Computed values

At the LAK level, ordered PbTe0.5Se0.5 (#123) shows an energy relative to the composition-weighted average of PbTe and PbSe in their Fm-3m forms of 35.53 meV atom⁻¹.